Calculated properties

## monoclinic HfO2, S replacing O, charge +3, spin 1/2, on the O site with 3 Hf at a mean 2.08 Å, about C1 symmetry, nucleus: S with 2 O at 1.70 to 1.98 Å and 3 Hf at 2.49 to 2.84 Å, part of the defect and with the most spin
r²SCAN on HSE06 geometries results
remark: this charge is never the stable one; the sign means little, as η is near 1
quadrupole coupling eQVzz/h of ³³S: -49.5 MHz

## Si-I, substitutional S impurity complexed with an O interstitial, charge +1, spin 1/2, about C1 symmetry, nucleus: S with 3 Si at 2.26 to 2.36 Å, part of the defect, 2.93 Å from the atom with the most spin
r²SCAN on HSE06 geometries results
quadrupole coupling eQVzz/h of ³³S: 14.4 MHz
net spin on the atom (in its Voronoi cell): 0.058 electrons